Q: What does rev-vdW-DF2 give for Al(CH3)2Cl adsorbed on Mo(321) (remark: some starts fell apart, so it may be short-lived)?
A: The shortest adsorbate-to-substrate Al–Mo bond distance is 2.70 Å, the shortest adsorbate-to-substrate C–Mo bond distance is 2.68 Å, the shortest adsorbate-to-substrate Cl–Mo bond distance is 2.57 Å, the length of the Al–C bond in the adsorbed state is 2.02 Å and the length of the Al–Cl bond in the adsorbed state is 2.50 Å.